Simulation summary

Compound & Symmetry & Functional & K$_{0}$ [GPa] \\
\hline
Fe$_{2}$GeO$_{5}$ & #63 & SevenNet-l3i5 (machine-learned potential) & 160 \\